DFT results

formula & case & theory & remark & result \\
\hline
a-InGaZnO$_{4}$ at a low density of 5.53 g/cm³ & In atom (with a share of the trapped electrons; neighbours O at 2.10, 2.18, 2.34 and 2.35 Å; nearest metal In at 3.03 Å; 3.65 Å from the defect) at interstitial H (charge -1; as a hydroxyl; nearest metals Ga at 2.4 Å, In at 2.8 Å, In at 2.8 Å, Ga at 2.9 Å and Zn at 2.9 Å) & HSE06 ΔSCF on r²SCAN geometries & not checked against measurements; a learned potential made the glass; it may ionize in a larger cell; metals trap two of the electrons, and in HSE06 such forms are almost never as stable as charge +1; includes a lasting rearrangement of the glass; without the cell's charged background, about 0.2 eV higher per unit of positive charge & In 3d core-level binding energy shift relative to the In average in the defect-free film -0.48 eV \\
B at the Ru(0001)/β-Si$_{3}$N$_{4}$(0001) coincidence interface & A = 1.58 nm² per solute, coincidence lattice of 25:3 surface meshes, azimuthal rotation 30°, Si$_{3}$N$_{4}$ strained by 2.6% and 2.6% & RPBE & the same calculation in r2SCAN missed its lab check; an idealized interface, with no sites tried inside the Si3N4; includes a transfer of charge that parted faces wouldn't have & ΔW$_{sep}$ per solute atom (Rice-Wang), solute on the Si$_{3}$N$_{4}$ fracture surface, negative for embrittlement 1.26 eV \\